DFT results

1. orthorhombic NiMnGe in #62: DFT-r2SCAN spin-spiral energy gain over the lowest collinear state 0.0 meV per magnetic atom, magnitude of the spin-spiral wave vector q 0 ° per nm, canting angle from collinear alignment of the spin spiral's closest spins that rotate relative to each other 0.00 degrees, relative reduction in the energy cost of a spin twist due to competing magnetic couplings 100 %